compound, symmetry, case, observed, theory, calculated band-gap energy [eV]
Ga₂InYN₄, I4̄, ε_biax = -2.4% in the (001) plane, -, DFT-HSE06, 2.59
Ge₂N₂O, I4/mmm, -, -, DFT (LDA), 0.00
GaAgSe₂, P4̄m2, +2.4% axial strain along [110] at fixed cross-section, "unstrained GaAgSe2 (chalcopyrite, I-42d): band gap 1.8 eV (298 K, direct)", DFT-PBEsol, 0.00
PtZrHfTe₄S₂, Cm, -, -, r²SCAN+rVV10, 0.00
V₃Zr₃C₅N, P4/mmm, -, -, HSE12, 0.00
wurtzite GaN, P63mc, -2.4% uniaxial strain along [1-100], "unstrained GaN (2H, P63mc): band gap 3.4 eV", LAK, 2.65
Sr2HfS4, I4/mmm, -, -, DFT-r2SCAN, 0.92
Al₃Ni₂Sr, P6/mmm, -, -, DFT-HSE06, 0.00
ZnMgSe₂, Pmn2₁, -, -, DFT (LDA), 1.58
CuPt₂Mo₄Nb, P4̄m2, -, -, DFT-PBEsol, 0.00
Al₄GaP₂As₃, R3m, -, -, evGW@r²SCAN, 1.94
AuLa₂CaSr, P4/mmm, -, -, DFT-PBEsol, 0.00